Simulation summary

| crystal | space group | system | theory | remark | result |
|---|---|---|---|---|---|
| BaPdHgIn | R3m | - | HSE06 | - | average DOS within approximately ±0.2 eV of the Fermi level 0.477 states/eV per atom; Fermi-surface average of vF 5.684 10⁵ m/s |
| LiNa3B2F10 | C2/m, monoclinic | - | PBEsol | - | atomic volume 13 A^3/atom |
| ordered LaIn0.5Ga0.5 | Fm-3m, cubic | - | PBEsol | without LO-TO splitting | highest phonon wavenumber at q = 0 (without LO–TO splitting) 121 cm-1 |
| AlNi2Pd | P4/mmm, tetragonal | -1.5% [001] uniaxial strain | EAM (force field) | - | atomic volume 14 A^3/atom |